DFT results

[r2SCAN meta-GGA] Ni8LaSrB2 (space group No. 191), F interstitial: single-atom fluorine binding energy in the host = 1.67 eV, volume change on inserting one F atom = 10.4 Å^3, Δμ_tot of the cell upon incorporation of a single F atom = 0.00 μ_B
[r2SCAN meta-GGA] RhNi3La4 (space group No. 25), F interstitial: single-atom fluorine binding energy in the host = 4.89 eV, volume change on inserting one F atom = 17.5 Å^3, Δμ_tot of the cell upon incorporation of a single F atom = 0.00 μ_B
[r2SCAN meta-GGA] Ta2Ge (space group No. 62), F interstitial: single-atom fluorine binding energy in the host = 0.84 eV, volume change on inserting one F atom = 9.4 Å^3, Δμ_tot of the cell upon incorporation of a single F atom = 0.00 μ_B
[DFT (PBEsol)] Zr5C3N2 (space group No. 166), F interstitial: single-atom fluorine binding energy in the host = 0.28 eV, volume change on inserting one F atom = 10.9 Å^3, Δμ_tot of the cell upon incorporation of a single F atom = 0.00 μ_B
[r²SCAN+rVV10] Hg3CdTe4 (space group P-43m), interstitial F: single-atom fluorine binding energy in the host = 2.01 eV, volume change on inserting one F atom = -3.5 Å^3, Δμ_tot of the cell upon incorporation of a single F atom = 0.00 μ_B
[r2SCAN meta-GGA] orthorhombic InLaO3, F interstitial (remark: with the framework broken): single-atom fluorine binding energy in the host = 0.36 eV
[r2SCAN meta-GGA] NiCo7Si16 (space group No. 225), F interstitial (remark: with the framework broken): single-atom fluorine binding energy in the host = -0.26 eV
[r2SCAN meta-GGA] InZr4N2 (space group No. 63), F interstitial: single-atom fluorine binding energy in the host = 3.03 eV, volume change on inserting one F atom = 7.3 Å^3, Δμ_tot of the cell upon incorporation of a single F atom = 0.00 μ_B
[r2SCAN meta-GGA] Nb2Ti3B6 (space group No. 65), F interstitial: single-atom fluorine binding energy in the host = 0.47 eV, volume change on inserting one F atom = 9.7 Å^3, Δμ_tot of the cell upon incorporation of a single F atom = 0.00 μ_B
[r2SCAN meta-GGA] IrNbGe (space group No. 62), F interstitial: single-atom fluorine binding energy in the host = 0.11 eV, volume change on inserting one F atom = 10.2 Å^3, Δμ_tot of the cell upon incorporation of a single F atom = 0.00 μ_B
[r2SCAN meta-GGA] W5Ta3 (space group No. 229), F interstitial: single-atom fluorine binding energy in the host = -1.22 eV, volume change on inserting one F atom = 11.3 Å^3, Δμ_tot of the cell upon incorporation of a single F atom = 0.00 μ_B
[r2SCAN meta-GGA] IrSc6O12 (space group No. 148), F interstitial (remark: with the framework broken): single-atom fluorine binding energy in the host = 0.76 eV
[r2SCAN meta-GGA] NbTa2C2 (space group No. 15), F interstitial: single-atom fluorine binding energy in the host = 1.59 eV, volume change on inserting one F atom = 6.4 Å^3, Δμ_tot of the cell upon incorporation of a single F atom = 0.00 μ_B
[r2SCAN meta-GGA] Sn4Pd3 (space group No. 12), F interstitial: single-atom fluorine binding energy in the host = 2.44 eV, volume change on inserting one F atom = 14.0 Å^3, Δμ_tot of the cell upon incorporation of a single F atom = 0.00 μ_B
[r2SCAN meta-GGA] Pd5B (space group No. 14), F interstitial: single-atom fluorine binding energy in the host = -0.10 eV, volume change on inserting one F atom = 14.3 Å^3, Δμ_tot of the cell upon incorporation of a single F atom = 0.00 μ_B
[r2SCAN meta-GGA] GaSi3C3N (space group Pm), interstitial F (remark: may include the filling of a band): single-atom fluorine binding energy in the host = -1.69 eV
[r2SCAN meta-GGA] rutile SnO2 (space group No. 136), F interstitial (remark: with the framework broken): single-atom fluorine binding energy in the host = -1.24 eV
[r2SCAN meta-GGA] Pd9Si2 (space group No. 62), F interstitial: single-atom fluorine binding energy in the host = 0.50 eV, volume change on inserting one F atom = 10.8 Å^3, Δμ_tot of the cell upon incorporation of a single F atom = 0.00 μ_B
[r2SCAN meta-GGA] Ti3Hf2N4 (space group No. 164), F interstitial: single-atom fluorine binding energy in the host = 3.42 eV, volume change on inserting one F atom = 6.9 Å^3, Δμ_tot of the cell upon incorporation of a single F atom = 0.00 μ_B